Q: What does r2SCAN give for UCo$_{3}$ (space group R$\bar{3}$m) (+1.5% (0001) biaxial strain)?
A: The electronic DOS in a window of about ±0.4 eV centered on the Fermi energy is 1.489 states/eV per atom, the strain-induced change in total energy is 7.736 meV/atom and the average in-plane stress (tensile positive) is 6.223 GPa.